First-principles data

Task: estimate the optPBE-vdW result for tetragonal Ag2ZnGeTe4 [I-4].
Answer: volume 31.9 Å³ per atom